gas-phase dissociative ionization e⁻ + Cu(acac)(C2H4) → Cu(C2H4)⁺ + acac + 2 e⁻, acac: acetylacetonato; B2GP-PLYP-D3(BJ)//ωB97X-D3(BJ) (remark: not checked against measurements); 0 K thermochemical threshold energy: 10.89 eV
process NbF5(C2H4)(g) + e⁻ → NbF4(C2H4)(g) + F⁺(g) + 2e⁻; PBE0-D3(BJ)//ωB97X-D3(BJ) (remark: not checked against measurements); 0 K thermochemical threshold energy: 22.37 eV
gas-phase ion-pair formation e⁻ + GaCl(OEt) → Ga(OEt)⁺ + Cl⁻ + e⁻; PBE0-D3(BJ)//ωB97X-D3(BJ) (remark: not checked against measurements); 0 K thermochemical threshold energy: 7.43 eV
gas-phase dissociative electron attachment e⁻ + Me2S → SMe + CH3⁻, parent molecule: dimethyl sulfide; CCSD(T)//ωB97X-D3(BJ) (remark: not checked against measurements); 0 K thermochemical threshold energy: 3.02 eV
gas-phase dissociative electron attachment e⁻ + InMe3(CO) → InMe2(CO)⁻ + CH3; CCSD(T)//ωB97X-D3(BJ) (remark: not checked against measurements); 0 K thermochemical threshold energy: 1.53 eV
PF3⁻ formation from IrH(PF3) by gas-phase DEA with loss of neutral IrH; B2GP-PLYP-D3(BJ)//ωB97X-D3(BJ) (remark: not checked against measurements; includes a large, rough spin-orbit shift); 0 K thermochemical threshold energy: 2.89 eV
Cl-loss channel forming WF4⁻ in DEA to gaseous WF4Cl; B2GP-PLYP-D3(BJ)//ωB97X-D3(BJ) (remark: not checked against measurements); 0 K thermochemical threshold energy: 1.27 eV
the gas-phase dissociative electron attachment e⁻ + GaMe(iBu) → Ga(iBu) + CH3⁻; CCSD(T)//ωB97X-D3(BJ) (remark: not checked against measurements); 0 K thermochemical threshold energy: 1.39 eV
the gas-phase dissociative electron attachment e⁻ + TeO2Cl2 → TeO2Cl + Cl⁻; r2SCAN-D4//ωB97X-D3(BJ) (remark: not checked against measurements); 0 K thermochemical threshold energy: -1.35 eV
Fe⁺ production in the gas phase through e⁻ + FeS → Fe⁺ + S + 2e⁻; B2GP-PLYP-D3(BJ)//ωB97X-D3(BJ) (remark: not checked against measurements; a ground state's spin is unsure); 0 K thermochemical threshold energy: 10.64 eV
gas-phase dissociative ionization e⁻ + Ir(EtCp)(cod) → Ir(EtCp) + cod⁺ + 2 e⁻, cod: 1,5-cyclooctadiene; B2GP-PLYP-D3(BJ)//ωB97X-D3(BJ) (remark: not checked against measurements); 0 K thermochemical threshold energy: 14.19 eV
gas-phase ion-pair formation e⁻ + AlMe2(OAc) → AlMe2⁺ + OAc⁻ + e⁻; ωB97M-V//ωB97X-D3(BJ) (remark: not checked against measurements); 0 K thermochemical threshold energy: 8.92 eV